When an O atom (bonded to 1 In and 2 Zn; 3.72 Å from the defect) at an O vacancy holding two H (charge 0; as two H on metals; the missing O was bonded to 2 In, 1 Ga and 1 Zn; nearest metals In at 2.1 Å, Zn at 2.2 Å, Ga at 2.3 Å, In at 2.6 Å and Zn at 3.0 Å) in amorphous InGaZnO₄ is calculated with LAK on r²SCAN geometries (remark: such values missed their lab check; a learned potential made the glass), the C_Q(¹⁷O) is 2.69 MHz.